Computed values

With r²SCAN, we obtain for the (114) facet of scheelite-type barium tungstate (space group I4_1/a, #88) an E_surf of 0.58 J/m². Calculations on the (001) facet of Hf3Ge (hafnium germanide) (space group I-4, #82) with r²SCAN yield an E_surf of 2.05 J/m². Calculations on the (211) surface of LaYAl2O6 (space group Pmn21) with r²SCAN yield an E_surf of 1.53 J/m². Calculations on the (2-11) facet of AuBi6Ag7Cs14Cl42 (space group P-1, #2) with r²SCAN yield an E_surf of 0.21 J/m². Calculations on the (0001) facet of BaMo6O12 (barium molybdenum oxide) (space group R-3, #148) with r²SCAN (remark: may be polar) yield an E_surf of 2.10 J/m². Calculations on the (103) facet of ZnSiAs2 (zinc silicon arsenide) (space group P-42c, #112) with r²SCAN yield an E_surf of 0.85 J/m². Calculations on the (100) facet of LiMg4RhF12 (lithium magnesium rhodium fluoride) (space group I4_1md, #109) with r²SCAN yield an E_surf of 0.82 J/m². With r²SCAN, we obtain for the (001) surface of orthorhombic PdS2 (space group Pbca) an E_surf of 0.08 J/m². Calculations on the (01-18) facet of ScTi2N2 (scandium titanium nitride) (space group R-3m, #166) with r²SCAN yield an E_surf of 1.91 J/m². Calculations on the (213) facet of KLiCe2O5 (potassium lithium cerium oxide) (space group I4/mcm, #140) with r²SCAN yield an E_surf of 0.77 J/m². With r²SCAN, we obtain for the (111) facet of Co2ZrGe (cobalt zirconium germanide) (space group Fm-3m, #225) an E_surf of 2.31 J/m². Calculations on the (001) facet of Ba2IrO4 (barium iridium oxide) (space group I4/mmm, #139) with r²SCAN yield an E_surf of 0.42 J/m². Calculations on the (01-12) surface of Cs2Nd2Se3S (space group R-3m) with r²SCAN+rVV10 yield an E_surf of 0.44 J/m². With r²SCAN, we obtain for the (100) surface of Y8N7F (space group Fm-3m) an E_surf of 1.15 J/m². Calculations on the (20-1) surface of Tl4Cu11Sn3O18 (space group C2/m) with r²SCAN+U+rVV10 (remark: may be polar) yield an E_surf of 0.81 J/m². Calculations on the (511) surface of Cu3Al2 (space group Cmcm) with r²SCAN yield an E_surf of 1.46 J/m². With r²SCAN+rVV10, we obtain for the (001) facet of TiS5 (titanium sulfide) (space group Cmcm, #63) (remark: perhaps lowered by a distortion) an E_surf of 0.30 J/m². With r²SCAN, we obtain for the (001) facet of Zr-W-Re compound Zr3WRe5 (space group Cmcm, #63) an E_surf of 3.02 J/m². Calculations on the (102) facet of Zn4AsS2Cl (space group I-4, #82) with r²SCAN yield an E_surf of 0.47 J/m². With r²SCAN+rVV10, we obtain for the (010) facet of InBiO2F2 (space group P2/c, #13) an E_surf of 0.50 J/m². Calculations on the (10-10) facet of hexagonal Al4SiC4 with r²SCAN yield an E_surf of 1.64 J/m². Calculations on the (111) facet of elpasolite GaNaRb2F6 with r²SCAN yield an E_surf of 0.52 J/m². With r²SCAN, we obtain for the (0001) surface of LiFeO2 (space group P63mc) (remark: may be polar) an E_surf of 1.03 J/m². Calculations on the (001) facet of KAg2VS4 (potassium silver vanadium sulfide) (space group I-42m, #121) with r²SCAN yield an E_surf of 0.24 J/m².